DFT results

formula  symmetry  case  functional  remark  result
CoGaMnNb (110) surface  F4̄3m, #216  film thickness 4.2 Å  HSE06 hybrid DFT  -  net moment 1.00 μB per atom
MoV₈ (100) surface  I4/mmm, #139  film thickness 17.9 Å  HISS  -  calculated band gap 0.00 eV
N₄TiW₃ (100) surface  Imm2, #44  film thickness 5.7 Å  r2SCAN meta-GGA  -  mean distance to the nearest neighbour 2.061 Å; distance between the film's outermost nuclei 4.176 Å; shortest distance between two atoms 2.000 Å
CoNi4Al5  C2/m  (100) surface, 11.7 Å film  DFT (PBEsol)  -  density of states within about 0.2 eV of the Fermi level 0.528 states/eV per atom
CrAl  Fd-3m  neutral Cr-on-Al antisite, 32-atom cell, Cr-rich  DFT (PBEsol)  doubtful  defect formation energy 0.00 eV
Zr6AuSn2  P31m  neutral Sn interstitial, 27-atom cell  r2SCAN meta-GGA  -  density of states within about 0.4 eV of the Fermi level 0.707 states/eV per atom
scandium oxyiodide  -  fluorine replacing oxygen (site 2 of 2) in a sheet, 1-in-8 replacement  HSE06 hybrid DFT  doubtful  work function 3.12 eV
InNb₂  I4/mmm, #139  tantalum replacing niobium, 1-in-18 replacement  DFT (PBEsol)  -  substitution energy 0.14 eV
Cs2NaFeCl6 double perovskite  Fm-3m  (110) surface, 7.3 Å film  HSE06 hybrid DFT  -  net moment 0.50 μB per atom
moncheite (platinum ditelluride)  -  -  r²SCAN+SOC  -  density of states within about 0.4 eV of the Fermi level 0.386 states/eV per atom
Au₄InSi₃Sr₂  P4̄m2, #115  platinum replacing gold (site 1 of 3), 25% Pt doping  SCAN  -  density of states within about 0.4 eV of the Fermi level 0.393 states/eV per atom
ilmenite-type magnesium titanium trioxide  -  iridium replacing titanium, 1-in-8 replacement  HSE12s  -  calculated gap between filled and empty levels 2.075 eV; net spin moment of the cell 1 μB; largest spin moment on one atom 0.764 μB